{"formula": "Ti3Ni4Al2", "sg": "P-3m1", "xc": "r²SCAN", "minimum eigenvalue of the electron-phonon resistivity tensor ρe-ph at room temperature [μΩ cm]": 125.03}
{"formula": "SrPdCu", "sg": "Pnma", "case": "spin-orbit: if heavy", "xc": "r²SCAN", "minimum eigenvalue of the electron-phonon resistivity tensor ρe-ph at room temperature [μΩ cm]": 10.78, "electrical resistivity anisotropy ratio (max/min)": 1.82, "ρph(77 K) from Ziman's formula (r2SCAN, with any SOC correction) [μΩ cm]": 2.50, "temperature coefficient of the phonon-limited resistivity at room temperature (r2SCAN, with any spin-orbit correction) [% per K]": 0.348, "r2SCAN Drude scattering time τ of electrons at room temperature, including any SOC correction [fs]": 22.2, "ħω_p (r2SCAN, incl. any SOC correction) [eV]": 4.15}
{"formula": "ScZrOs₂", "sg": "Fm-3m", "xc": "PBEsol", "minimum eigenvalue of the electron-phonon resistivity tensor ρe-ph at room temperature [μΩ cm]": 5.18, "electrical resistivity anisotropy ratio (max/min)": 1.00, "resistivity due to phonon scattering at 77 K, calculated with Ziman's formula [μΩ cm]": 0.77, "phonon-limited TCR at room temperature [% per K]": 0.366, "electron mean free time in the Drude model at room temperature [fs]": 24.5, "DFT-PBEsol intraband plasma frequency [eV]": 6.21}
{"formula": "Y₆BeSe₅", "sg": "C2/m", "xc": "PBEsol", "minimum eigenvalue of the electron-phonon resistivity tensor ρe-ph at room temperature [μΩ cm]": 33.26, "electrical resistivity anisotropy ratio (max/min)": 1.03, "resistivity due to phonon scattering at 77 K, calculated with Ziman's formula [μΩ cm]": 5.32, "phonon-limited TCR at room temperature [% per K]": 0.372, "electron mean free time in the Drude model at room temperature [fs]": 13.4, "DFT-PBEsol intraband plasma frequency [eV]": 3.29}
{"formula": "Fe₅IrSi₂", "sg": "R3m", "xc": "PBEsol", "minimum eigenvalue of the electron-phonon resistivity tensor ρe-ph at room temperature [μΩ cm]": 14.12, "average transport spin polarization P (phonon scattering only) [%]": 79, "absolute value of the average spin polarisation of the phonon-limited current [%]": 79, "maximum current spin polarization in any direction (electron–phonon scattering only) [%]": 79}
{"formula": "MoAlSi", "sg": "P3₂12", "xc": "r²SCAN", "minimum eigenvalue of the electron-phonon resistivity tensor ρe-ph at room temperature [μΩ cm]": 28.45}
{"formula": "Sc₂PdCu₂", "sg": "I4/mmm", "xc": "PBEsol", "minimum eigenvalue of the electron-phonon resistivity tensor ρe-ph at room temperature [μΩ cm]": 11.61, "electrical resistivity anisotropy ratio (max/min)": 2.37, "resistivity due to phonon scattering at 77 K, calculated with Ziman's formula [μΩ cm]": 2.44, "phonon-limited TCR at room temperature [% per K]": 0.359, "electron mean free time in the Drude model at room temperature [fs]": 18.2, "DFT-PBEsol intraband plasma frequency [eV]": 4.32}
{"formula": "TiVP", "sg": "Pnma", "xc": "r²SCAN", "minimum eigenvalue of the electron-phonon resistivity tensor ρe-ph at room temperature [μΩ cm]": 30.33}
{"formula": "V2GaC", "sg": "P63/mmc", "xc": "r²SCAN", "minimum eigenvalue of the electron-phonon resistivity tensor ρe-ph at room temperature [μΩ cm]": 17.50}
{"formula": "Ti5Ge3", "sg": "P63/mcm", "xc": "r²SCAN", "minimum eigenvalue of the electron-phonon resistivity tensor ρe-ph at room temperature [μΩ cm]": 37.44}
{"formula": "NbCoSi", "sg": "Pnma", "xc": "PBEsol", "minimum eigenvalue of the electron-phonon resistivity tensor ρe-ph at room temperature [μΩ cm]": 39.71, "electrical resistivity anisotropy ratio (max/min)": 1.97, "resistivity due to phonon scattering at 77 K, calculated with Ziman's formula [μΩ cm]": 5.03, "phonon-limited TCR at room temperature [% per K]": 0.399, "electron mean free time in the Drude model at room temperature [fs]": 38.7, "DFT-PBEsol intraband plasma frequency [eV]": 1.55}
{"formula": "TiV₅C₆", "sg": "C2/m", "xc": "r²SCAN", "minimum eigenvalue of the electron-phonon resistivity tensor ρe-ph at room temperature [μΩ cm]": 39.75}